Task: estimate the r2SCAN meta-GGA result for Y on Zr's site next to a vacancy of O in HfZrO4 (Pc) (on the O site with 1 Hf + 2 Zr neighbours at a mean 2.11 Å, net spin 1 μB at charge -2 and 0 μB at charge -3) (remark: one charge is never the lowest (negative U); the pair isn't bound at some charges; such barriers missed their lab check, and real ones can be far lower).
Answer: classical barrier to electron trapping by the defect in charge state -2, from configuration-coordinate curves 0.18 eV and Marcus barrier for electron capture in charge state -2 0.17 eV

Q: What does HISS give for the vacancy-Si pair (Va_O–Si_Hf) in monoclinic hafnium oxide (P2_1/c, no. 14) (oxygen site having 3 hafnium neighbours, mean distance 2.08 Å, excess of spin-up over spin-down worth 1 μB at charge +1 and 0 μB at charge 0, charge +1 relaxed to a metastable form) (remark: one charge is never the lowest (negative U); such barriers missed their lab check, and real ones can be far lower)?
A: The classical barrier to electron trapping by the defect in charge state +1, from configuration-coordinate curves is 0.15 eV and the Marcus barrier for electron capture in charge state +1 is 0.12 eV.

Q: What does DD-r2SCAN give for Ni on the Ga site in cubic gallium phosphide (net magnetization 2 μB (q = -1), 1 μB (q = -2)) (remark: such barriers missed their lab check, and real ones can be far lower)?
A: The classical barrier to electron trapping by the defect in charge state -1, from configuration-coordinate curves is 0.46 eV and the Marcus barrier for electron capture in charge state -1 is 0.32 eV.

Task: estimate the r2SCAN meta-GGA result for As on Si's site next to a vacancy of Si in 4H-SiC (P63mc) (on the hexagonal site of Si and the quasi-cubic site of Si, net spin 3 μB at charge 0 and 2 μB at charge -1, in a metastable form at charge -1) (remark: the same atoms are lower as another defect; the spin is unsure; from an extrapolated curve; such barriers missed their lab check, and real ones can be far lower).
Answer: classical barrier to electron trapping by the defect in charge state 0, from configuration-coordinate curves 0.89 eV